bare noncrystalline Al2O3, reaction Ru(tmm)(CO)3 → Ru(tmm)(CO)2* + CO (Ru(tmm)(CO)3 = tricarbonyl(trimethylenemethane)ruthenium), lateral cell area: 1.11 nm² by r2SCAN+rVV10 (remark: one patch of a glass that a learned potential made) → gaseous product desorption energy 0.24 eV
bare noncrystalline HfO2, reaction Ru(dmbd)(CO)3 → Ru(dmbd)(CO)2* + CO (Ru(dmbd)(CO)3 = tricarbonyl(2,3-dimethylbutadiene)ruthenium), lateral cell area: 1.19 nm² by rev-vdW-DF2//r2SCAN+rVV10 (remark: this method missed its lab check on desorption; one patch of a glass that a learned potential made) → gaseous product desorption energy 0.03 eV
Si(100)-(2×1), with one H on each dimer atom, carrying the product of Si-H* + MoO2Cl2 → Si-MoO2Cl* + HCl (with one of its O inserted into a bond of the surface), reaction MoOCl(μ-O)* + H2 → MoHO(μ-O)* + HCl, lateral cell area: 1.18 nm² by optB88-vdW//r2SCAN+rVV10 (remark: not checked against measurements; the precursor's own reaction is doubtful) → gaseous product desorption energy 0.74 eV
hydroxylated monoclinic ZrO2(-111), with 4.5 bridging OH per nm², carrying the product of O-H* + Mo(NMe2)4 → O-Mo(NMe2)3* + HNMe2, reaction Mo(NMe2)3* + H2 → MoH(NMe2)2* + HNMe2 (with further changes of bonds), lateral cell area: 1.33 nm² by r2SCAN+rVV10 (remark: not checked against measurements; a structure isn't fully relaxed; other bonds change too; the precursor's own reaction is doubtful) → gaseous product desorption energy 0.70 eV
clean C54-TiSi2(001), reaction C6H9* + H2O → hexyne + OH* at a full inhibitor layer of 3-hexyne (bound by hexyne → C6H9* + H*; 2.6 per nm²), lateral cell area: 1.57 nm² by RPBE//r2SCAN+rVV10 (remark: r2SCAN+rVV10 missed its lab check on layers' densities and losses; the slab has a lower form) → gaseous product desorption energy -0.06 eV
TiN(111), with a full layer of O in the places of the next N, and H on one O in three, carrying the product of O-H* + CoCp2 → O-Co(C5H5)* + CpH, reaction Co(C5H5)* + H2 → CoH* + CpH, lateral cell area: 0.93 nm² by optB88-vdW//r2SCAN+rVV10 (remark: not checked against measurements; the precursor's own reaction is doubtful; the reference surface isn't in its lowest form) → gaseous product desorption energy 1.86 eV
amorphous TiO2 with 4.1 OH/nm², reaction Mo(C6H6)2 → Mo(C6H6)* + C6H6, lateral cell area: 1.46 nm² by rev-vdW-DF2//r2SCAN+rVV10 (remark: not checked against measurements; its electronic state is in doubt; one patch of a glass that a learned potential made) → gaseous product desorption energy 0.49 eV
methylated amorphous SiO2 (a model of SiOCH), with 2.8 Si-CH3 and 1.4 OH per nm², reaction O-H* + Mn(EtCp)2 → O-Mn(EtCp)* + EtCpH (Mn(EtCp)2 = bis(ethylcyclopentadienyl)manganese), 1.45 nm² cell by optB88-vdW//r2SCAN+rVV10 (remark: not checked against measurements; one patch of a glass that a learned potential made; the slab may have a lower form) → gaseous product desorption energy 1.03 eV